{"compound": "TaRu3", "space_group": "P-6m2", "system": "dilute Rh solute", "method": "r²SCAN", "remark": "it replaces Ta", "heat of solution at saturation [eV]": -1.76, "change of volume [Å³ per solute atom]": -5.1}
{"compound": "Bi8Se9", "space_group": "R-3m", "system": "dilute-limit Zn incorporation", "method": "r2SCAN+rVV10", "remark": "it replaces Bi", "heat of solution at saturation [eV]": 0.51, "change of volume [Å³ per solute atom]": -12.6}
{"compound": "hexagonal Mn3Sn", "space_group": "P63/mmc", "system": "dilute-limit Ti incorporation", "method": "r²SCAN", "remark": "it replaces Mn", "heat of solution at saturation [eV]": 0.07, "change of volume [Å³ per solute atom]": 1.6, "solute moment [μB]": 1.2}
{"compound": "cubic perovskite SrNbO3", "space_group": "Pm-3m", "system": "dilute Al solute", "method": "r²SCAN", "remark": "it replaces Nb", "heat of solution at saturation [eV]": 0.42, "change of volume [Å³ per solute atom]": -10.4}
{"compound": "La10Si8O3", "space_group": "P6/mmm", "system": "dilute-limit Al incorporation", "method": "r²SCAN", "remark": "it replaces Si", "heat of solution at saturation [eV]": 0.18, "change of volume [Å³ per solute atom]": 6.8}
{"compound": "molybdenum hemicarbide", "space_group": "Pbcn", "system": "dilute-limit Si incorporation", "method": "r²SCAN", "remark": "it replaces Mo", "heat of solution at saturation [eV]": 2.95, "change of volume [Å³ per solute atom]": -3.1}
{"compound": "Ta5N6", "space_group": "P63/mcm", "system": "dilute Cu solute", "method": "r²SCAN", "remark": "it replaces Ta", "heat of solution at saturation [eV]": -0.10, "change of volume [Å³ per solute atom]": -0.8}
{"compound": "L12 Ni3Pt", "space_group": "Pm-3m", "system": "dilute Mn solute", "method": "r²SCAN", "remark": "it replaces Ni", "heat of solution at saturation [eV]": 0.23, "change of volume [Å³ per solute atom]": 3.1, "solute moment [μB]": 3.7}
{"compound": "scandium digermanide", "space_group": "Cmcm", "system": "dilute-limit As incorporation", "method": "r²SCAN", "remark": "it replaces Ge", "heat of solution at saturation [eV]": 0.77, "change of volume [Å³ per solute atom]": -1.0}
{"compound": "Co4Pt5", "space_group": "I4/mmm", "system": "dilute-limit Al incorporation", "method": "r²SCAN", "remark": "it replaces Co", "heat of solution at saturation [eV]": 0.38, "change of volume [Å³ per solute atom]": 3.4}
{"compound": "ZrAl8C7", "space_group": "R-3m", "system": "dilute-limit Rh incorporation", "method": "r²SCAN", "remark": "it replaces C", "heat of solution at saturation [eV]": 2.56, "change of volume [Å³ per solute atom]": 9.3}
{"compound": "tau4-FeAl3Si2", "space_group": "Pbcn", "system": "dilute-limit As incorporation", "method": "r²SCAN", "remark": "it replaces Si", "heat of solution at saturation [eV]": 1.21, "change of volume [Å³ per solute atom]": 3.0}